First-principles data

When SrPtSn₂Ge (I4mm) is calculated with r2SCAN meta-GGA, the compression modulus is 75 GPa.
We ran r2SCAN meta-GGA on Sc3Au2Zn2 (Cmmm) and found that its compression modulus is 99 GPa.